compound	space group	theory	site-resolved magnetic moment (Mn) [Bohr magnetons]	site-resolved magnetic moment (Zr) [Bohr magnetons]
CsMnZrS₃	Cmcm, No. 63	r²SCAN+rVV10	3.73	-0.25